DFT-PBEsol gives tetragonal ZnTeO₄ (space group P4/m) a formation enthalpy of -1.10 eV per atom.

DFT-r2SCAN gives Sc2Zr3N6 (space group C2/m) a bulk modulus B_0 of 189 GPa.

r2SCAN+rVV10 predicts that Ta8Se7S7 (space group R3) has a bulk modulus B_0 of 81 GPa.

DFT-r2SCAN gives rhombohedral Zr₂Fe₃Ni (space group R3̄m) a net magnetization of 0.00 μ_B/atom.